DFT results

methylated amorphous SiO2 as a model for SiOCH, with 2.8 Si–CH3 nm⁻² and 1.4 OH nm⁻², H2 adsorbed on a full inhibitor layer of hexamethyldisilazane (bound by SiMe3(NHSiMe3) + H* → SiC3H9* + SiC3H11N; 0.7 per nm²), surface cell area 1.45 nm² / HSE06-D3(BJ)//r2SCAN+rVV10 (remark: r2SCAN+rVV10 missed its lab check on layers' densities and losses; one patch of a glass that a learned potential made; the slab may have a lower form) / non-dissociative adsorption energy (negative if bound): -0.09 eV